Calculated properties

Formula; Symmetry; Theory; Result
AlYMgGe2; P3m1; DFT (r2SCAN); "unit-cell parameter a 4.264 Å; cell length c 6.910 Å; crystallographic density D_x 4.356 g/cm^3; average nearest-neighbor distance 2.677 Å; minimum interatomic distance 2.592 Å"
SnPb3O6; R-3; DFT (r2SCAN); "unit-cell parameter a 5.930 Å; cell length c 14.19 Å"